Simulation summary

crystal	system	method	remark	harmonic wavenumber of the band's lowest mode [cm-1]	harmonic wavenumber of the band's highest mode [cm-1]
α-cristobalite SiO2(101) with 4.9 single silanols per nm²	band of the rock of CH3 bonded to O (2 modes per cell) at the reacting site after the step O-HfCl3* + MeOH → O-HfCl2(OMe)* + HCl (earlier: HfCl4 binds at O-H and loses Cl as HCl), 1.6 nm² cell	r2SCAN+rVV10	such values missed their lab check in r2SCAN+rVV10; the product may have lower forms	1172	1182